First-principles data

HfMoO5 [Pm, No. 6]
functional: SCAN
ΔEf: -2.74 eV atom⁻¹

Zr6Ga2P [P-62m]
functional: PET-OMat-S (machine-learned potential)
ΔEf: -0.70 eV atom⁻¹

B6CaCrV [Imm2, No. 44]
functional: r2SCAN+rVV10
ΔEf: -0.53 eV atom⁻¹

C4Nb4Ti [I4/m, No. 87]
functional: HSE06
remark: doubtful: it includes the strain energy of another functional's geometry
ΔEf: -0.80 eV atom⁻¹

ordered Ba2IrAl0.25Ga0.75 [R3m, No. 160]
functional: r²SCAN
ΔEf: -0.46 eV atom⁻¹

FeNi5 [Pmmm, No. 47]
functional: PET-OMat-S (machine-learned potential)
ΔEf: -0.04 eV atom⁻¹

PtAg3 [Pm-3m]
functional: BEEF-vdW
remark: doubtful: it includes the strain energy of another functional's geometry
ΔEf: 0.02 eV atom⁻¹

NaO6Pb2Ru [P2_1/c, No. 14]
functional: LDA
remark: doubtful: it includes the strain energy of another functional's geometry
ΔEf: -1.48 eV atom⁻¹

ordered SnTe1.5S0.5 [Fmm2, No. 42]
functional: HSE06+D3(BJ)
ΔEf: -0.19 eV atom⁻¹

MoPdRh7 [Imm2, No. 44]
functional: HSE06
remark: doubtful: it includes the strain energy of another functional's geometry
ΔEf: -0.16 eV atom⁻¹

MoNiSi [Pnma, No. 62]
functional: PET-OMat-S (machine-learned potential)
ΔEf: -0.49 eV atom⁻¹

BiS3SbSe2Sn2 [Cm, No. 8]
functional: PET-OMAD-S+D3(BJ) (machine-learned potential)
ΔEf: -0.42 eV atom⁻¹